We ran r2SCAN+rVV10 on a capacitor at V = 0 (film: wurtzite Al0.67Sc0.33N (0001), both electrodes: TiN (111) with Ti termination) (8 cation planes thick, ordered alloy with zigzag chains of the rarer cation, rock-salt TiN strained to fit the film, abrupt single-domain model, with Ta in place of the metal of the electrode's first plane at its top interface, polarized toward the top interface, planes counted from the interface that the polarization points away from) (remark: not checked against measurements; the electrode is strained by up to 5.6%) and found that its density of states at the Fermi level in cation plane 1 is 0.090 per eV per cation, its density of states at the Fermi level in cation plane 2 is 0.011 per eV per cation, its density of states at the Fermi level in cation plane 3 is 0.0015 per eV per cation, its density of states at the Fermi level in cation plane 4 is 0.00018 per eV per cation, its density of states at the Fermi level in cation plane 5 is 0.00017 per eV per cation and its density of states at the Fermi level in cation plane 6 is 0.00073 per eV per cation.
We ran r2SCAN+rVV10 on a ferroelectric Pca2_1 Hf0.5Zr0.5O2(001) film sandwiched between O-terminated IrO2(100) electrodes under short-circuit conditions (8 cation planes thick, ordered alloy, rutile IrO2 strained to fit the film, abrupt single-domain model, polarization counted from cubic fluorite, with 1/2 O added and 1/2 H added for each outermost cation at its top interface, polarized toward the top interface, planes counted from the interface that the polarization points away from) (remark: not checked against measurements) and found that its density of states at the Fermi level in cation plane 1 is 0.060 per eV per cation, its density of states at the Fermi level in cation plane 2 is 0.0044 per eV per cation, its density of states at the Fermi level in cation plane 3 is 0.00052 per eV per cation, its density of states at the Fermi level in cation plane 4 is 3.6e-05 per eV per cation, its density of states at the Fermi level in cation plane 5 is 2.3e-05 per eV per cation and its density of states at the Fermi level in cation plane 6 is 0.00014 per eV per cation.